We ran r²SCAN+rVV10 on CoTe8Zn7 [No. 115] and found that its max. atomic moment is 2.25 μ_B, its μ_0M is 0.00 T and its FM stabilisation energy against the most favourable competing order is -137 meV per magnetic atom.
When Ni2O3 [No. 12] is calculated with r²SCAN+U, the max. atomic moment is 1.65 μ_B, the μ_0M is 0.00 T and the FM stabilisation energy against the most favourable competing order is -64 meV per magnetic atom.